Calculated properties

the gas-phase oxidative addition Pt(CH3)2 + SiH2Cl2 → Pt(SiH2Cl)(CH3)2Cl / PBE0-D3(BJ)//ωB97X-D3(BJ) (remark: the same calculation in ωB97M-V missed its lab check on activation energies) / enthalpy change at 298 K from the separated reactants to the singlet activated complex of step 2 of 2 -61.9 kJ/mol
gas-phase ligand exchange Pt(MeCp)(CH3)3 + AlH3 → PtH(MeCp)(CH3)2 + AlH2(CH3) / PBE0-D3(BJ)//ωB97X-D3(BJ) (remark: not checked against measurements) / enthalpy change at 298 K from the separated reactants to the singlet activated complex of step 2 of 2 -34.5 kJ/mol
gas-phase ligand exchange Rh(C2H4)2Cp + AlH3 → RhH(C2H4)2 + AlH2Cp / PW6B95-D3(BJ)//ωB97X-D3(BJ) (remark: not checked against measurements) / enthalpy change at 298 K from the separated reactants to the singlet activated complex of step 1 of 2 8.3 kJ/mol
gas-phase oxygen transfer Ir(acac)(CO)2 + N2O → IrO(acac)(CO)2 + N2, acac: acetylacetonate / ωB97M-V//ωB97X-D3(BJ) (remark: this method missed its lab check on activation energies) / enthalpy change at 298 K from the separated reactants to the singlet activated complex of step 2 of 2 178.6 kJ/mol
IrF₆ + Al(C₂H₅)₃ → Ir(C₂H₅)F₅ + Al(C₂H₅)₂F (gas-phase ligand exchange) / PW6B95-D3(BJ)//ωB97X-D3(BJ) (remark: not checked against measurements; strong spin-orbit coupling is left out) / transition-state enthalpy at 298 K (relative to the separated reactants, quartet path, step 2 of 2) -240.5 kJ/mol
Rh(CH₂CHCH₂)(CO)₂ + AlCl₃ → RhCl(CO)₂ + Al(CH₂CHCH₂)Cl₂ (gas-phase ligand exchange) / PBE0-D3(BJ)//ωB97X-D3(BJ) (remark: not checked against measurements) / enthalpy change at 298 K from the separated reactants to the singlet activated complex of step 1 of 2 -31.2 kJ/mol
gas-phase oxidative-addition reaction [Ir(acac)(CO)] + CH₄ → [IrH(acac)(CH₃)(CO)], acac: acetylacetonate / r2SCAN-D4//ωB97X-D3(BJ) (remark: the same calculation in ωB97M-V missed its lab check on activation energies) / enthalpy change at 298 K from the separated reactants to the singlet activated complex of step 2 of 2 -92.7 kJ/mol
gas-phase reaction RuCp2 + Si(OH)3(Si(OH)3) → Ru(Si(OH)3)Cp + Si(OH)3(cyclo[CHCHCHCHCH]), second reactant: a molecular model of an oxygen vacancy, which is an Si-Si bond; surface modeled: silica / r2SCAN-D4//ωB97X-D3(BJ) (remark: not checked against measurements) / enthalpy change at 298 K from the separated reactants to the singlet activated complex of step 1 of 2 147.5 kJ/mol
gas-phase ligand exchange Cu(dmap)2 + BH3 → CuH(dmap) + BH2OCH(CH2N(CH3)2)(CH3), dmap: 1-dimethylamino-2-propoxide / PBE0-D3(BJ)//ωB97X-D3(BJ) (remark: not checked against measurements) / transition-state enthalpy at 298 K (relative to the separated reactants, doublet path, step 1 of 2) -147.1 kJ/mol
addition channel of the gas-phase MoOF₄ + BH₃ reaction leading to MoH(BH₂O)F₄ / PBE0-D3(BJ)//ωB97X-D3(BJ) (remark: not checked against measurements) / enthalpy change at 298 K from the separated reactants to the singlet activated complex of step 1 of 2 1.5 kJ/mol
vapor-phase conversion of RhH(CO)₃ into RhH₂I(CO)₃ via HI oxidative addition / ωB97M-V//ωB97X-D3(BJ) (remark: this method missed its lab check on activation energies; part of the path wasn't followed, so the barrier may be higher) / ΔH‡(298 K) from separated reactants on the singlet surface -12.5 kJ/mol
gas-phase protolysis Mo(CH2CHCH2)Cp(CO)2 + HCl → MoCpCl(CO)2 + CH3CHCH2 / r2SCAN-D4//ωB97X-D3(BJ) (remark: the same calculation in ωB97M-V missed its lab check on activation energies) / enthalpy change at 298 K from the separated reactants to the singlet activated complex of step 2 of 2 89.5 kJ/mol
addition channel of the gas-phase VOCl₃ + BH₃ reaction leading to VH(BH₂O)Cl₃ / r2SCAN-D4//ωB97X-D3(BJ) (remark: not checked against measurements; one step's saddle wasn't found in DFT) / enthalpy change at 298 K from the separated reactants to the singlet activated complex of step 2 of 2 -8.6 kJ/mol
gas-phase reaction HN(CH3)2 + Si(OCH3)(OSiH3)3 → CH3OH + Si(OSiH3)3(N(CH3)2), second reactant: a molecular model of a methoxy group; surface modeled: silica / PBE0-D3(BJ)//ωB97X-D3(BJ) (remark: not checked against measurements) / enthalpy change at 298 K from the separated reactants to the singlet activated complex of step 2 of 2 56.4 kJ/mol
gas-phase reaction Al(CH3CH(CH3)O)(CH3)2 + cyclo[OSiH2OSiH2OSiH2OSiH2] → Al(OSiH2OSiH2OSiH2OSiH2OCH(CH3)2)(CH3)2, second reactant: a molecular model of a siloxane ring of four Si; surface modeled: silica / PBE0-D3(BJ)//ωB97X-D3(BJ) (remark: not checked against measurements) / enthalpy change at 298 K from the separated reactants to the singlet activated complex of step 2 of 2 -92.0 kJ/mol
HfF₄ + SiH₂Cl₂ → HfHF₃ + SiHCl₂F (gas-phase ligand exchange) / PW6B95-D3(BJ)//ωB97X-D3(BJ) (remark: not checked against measurements) / enthalpy change at 298 K from the separated reactants to the singlet activated complex of step 1 of 2 57.6 kJ/mol
gas-phase reaction MoO2Br2 + Si(OCH3)(OSiH3)3 → MoO2(CH3O)Br + SiBr(OSiH3)3, second reactant: a molecular model of a methoxy group; surface modeled: silica / ωB97M-V//ωB97X-D3(BJ) (remark: not checked against measurements; part of the path wasn't followed, so the barrier may be higher) / ΔH‡(298 K) from separated reactants on the singlet surface 62.7 kJ/mol
reaction SiH₃N(CH₃)₂(g) + SiHCl₃(g) → SiH₃SiCl₃(g) + HN(CH₃)₂(g) / ωB97M-V//ωB97X-D3(BJ) (remark: not checked against measurements; DFT didn't confirm the whole path) / enthalpy change at 298 K from the separated reactants to the singlet activated complex of step 1 of 2 110.5 kJ/mol
RuCl₂(CO)₃ + AlH₃ → RuHCl(CO)₃ + AlH₂Cl (gas-phase ligand exchange) / ωB97M-V//ωB97X-D3(BJ) (remark: not checked against measurements) / enthalpy change at 298 K from the separated reactants to the singlet activated complex of step 2 of 2 -245.1 kJ/mol
the gas-phase oxidative addition NbCp(CO)3 + SiH4 → NbH(SiH3)Cp(CO)3 / ωB97M-V//ωB97X-D3(BJ) (remark: this method missed its lab check on activation energies) / enthalpy change at 298 K from the separated reactants to the singlet activated complex of step 2 of 2 -76.0 kJ/mol
the gas-phase ligand exchange Cu(acac)2 + AlH3 → CuH(acac) + AlH2(acac), acac: acetylacetonate / ωB97M-V//ωB97X-D3(BJ) (remark: not checked against measurements; a far lower saddle may exist) / transition-state enthalpy at 298 K (relative to the separated reactants, doublet path, step 2 of 2) -114.1 kJ/mol
gas-phase reaction Ru(C2H5)Cp(CO)2 + B(OH)(OSiH3)2 → Ru(OB(OSiH3)2)Cp(CO)2 + C2H6, second reactant: a molecular model of boron's hydroxyl; surface modeled: silica / PBE0-D3(BJ)//ωB97X-D3(BJ) (remark: not checked against measurements) / enthalpy change at 298 K from the separated reactants to the singlet activated complex of step 1 of 2 140.5 kJ/mol
gas-phase ligand exchange Ni(CH2CHCH2)Cp + AlCl3 → NiCpCl + Al(CH2CHCH2)Cl2 / PW6B95-D3(BJ)//ωB97X-D3(BJ) (remark: not checked against measurements; spin-contaminated) / enthalpy change at 298 K from the separated reactants to the singlet activated complex of step 1 of 2 -42.9 kJ/mol
addition channel of the gas-phase WOCl₄ + BH₃ reaction leading to WH(BH₂O)Cl₄ / r2SCAN-D4//ωB97X-D3(BJ) (remark: not checked against measurements) / enthalpy change at 298 K from the separated reactants to the singlet activated complex of step 2 of 2 -22.8 kJ/mol
the gas-phase reaction HCl + Si(NH2)4 → NH3 + SiCl(NH2)3, second reactant: a molecular model of an amino group; surface modeled: silicon nitride / PW6B95-D3(BJ)//ωB97X-D3(BJ) (remark: not checked against measurements) / enthalpy change at 298 K from the separated reactants to the singlet activated complex of step 2 of 2 -19.1 kJ/mol
gas-phase reaction Ru(C2H5)Cp(CO)2 + cyclo[CH2SiH2CH2SiH2] → Ru(CH2SiH2CH2SiH2CH2CH3)Cp(CO)2, second reactant: a molecular model of a carbosilane ring of two Si; surface modeled: a low-k organosilicate / ωB97M-V//ωB97X-D3(BJ) (remark: not checked against measurements; part of the path wasn't followed, so the barrier may be higher) / enthalpy change at 298 K from the separated reactants to the singlet activated complex of step 1 of 2 223.4 kJ/mol
gas-phase ligand exchange Ir(acac)(CO)2 + Zn(C2H5)2 → Ir(C2H5)(CO)2 + Zn(C2H5)(acac), acac: acetylacetonate / ωB97M-V//ωB97X-D3(BJ) (remark: not checked against measurements; DFT didn't confirm the whole path; part of the path wasn't followed, so the barrier may be higher) / ΔH‡(298 K) from separated reactants on the singlet surface 19.7 kJ/mol
Rh(CH₂CHCH₂)(CO)₂ + Si₂H₆ → RhH(CO)₂ + CH₂CHCH₂SiH₂SiH₃ (gas-phase ligand exchange) / PBE0-D3(BJ)//ωB97X-D3(BJ) (remark: not checked against measurements; a lower saddle may exist) / enthalpy change at 298 K from the separated reactants to the singlet activated complex of step 2 of 2 40.6 kJ/mol
NbF₅ + AlH₃ → NbHF₄ + AlH₂F (gas-phase ligand exchange) / CCSD(T)//ωB97X-D3(BJ) (remark: not checked against measurements; its basis overbinds saddles with such heavy atoms, so the barrier is probably too low) / enthalpy change at 298 K from the separated reactants to the singlet activated complex of step 2 of 2 -90.9 kJ/mol
the gas-phase oxidative addition RhCl3 + SiH4 → RhH(SiH3)Cl3 / PBE0-D3(BJ)//ωB97X-D3(BJ) (remark: the same calculation in ωB97M-V missed its lab check on activation energies; a ground state's spin is unsure) / enthalpy change at 298 K from the separated reactants to the singlet activated complex of step 1 of 2 -54.4 kJ/mol
the gas-phase ligand exchange Ni(CH2CHCH2)Cp + AlH(CH3)2 → NiHCp + Al(CH2CHCH2)(CH3)2 / PW6B95-D3(BJ)//ωB97X-D3(BJ) (remark: not checked against measurements; spin-contaminated) / enthalpy change at 298 K from the separated reactants to the singlet activated complex of step 1 of 2 -0.6 kJ/mol
gas-phase reaction MoO₂I₂ + N₂H₄ → MoO₂(NH₂NH)I + HI / PW6B95-D3(BJ)//ωB97X-D3(BJ) (remark: the same calculation in ωB97M-V missed its lab check on activation energies) / enthalpy change at 298 K from the separated reactants to the singlet activated complex of step 1 of 2 2.3 kJ/mol